formula & symmetry & system & theory & result \\
\hline
ordered K0.5Na0.5SnCl3 & R3, no. 146 & - & HISS & calculated largest gap near E_F 4.434 eV; calculated energy gap between occupied and unoccupied states 4.434 eV \\
(101)-oriented Sc4ZrAg surface & P4/mmm, no. 123 & 9.3-Å-thick slab & r2SCAN & average distance from each atom to its closest neighbor 2.975 Å; slab thickness between the outermost nuclei 8.214 Å; closest atom–atom distance 2.852 Å \\
(100)-oriented Cs2TcBr4I2 surface & I4/mmm, no. 139 & 11.7-Å-thick slab & PBEsol & work function φ 5.36 eV \\
SnGe11 & Pm, no. 6 & neutral missing germanium atom (v_Ge) (site 9 of 11), cell size N_atoms = 24 & r2SCAN & density of states within about 0.4 eV of the Fermi energy 0.177 states/eV per atom \\
LiCaCoH6 & F-43m & (110) surface, 7.1 Å film & HSE06 & electron affinity 2.31 eV \\
(010)-oriented TiTaNbMo6 surface & Fmm2, no. 42 & 13.3-Å-thick slab & r2SCAN & density of states within about 0.2 eV of the Fermi energy 0.793 states/eV per atom \\
rhombohedral KNbO3 & R3m & - & rev-vdW-DF2 & calculated largest gap near E_F 2.151 eV; calculated energy gap between occupied and unoccupied states 2.151 eV \\
Ir2AuZn4 & Cmmm, no. 65 & neutral missing iridium atom (v_Ir), cell size N_atoms = 28 & r2SCAN & average displacement of first-nearest-neighbor atoms away from the defect site -0.034 Å; maximum host-atom displacement 0.097 Å \\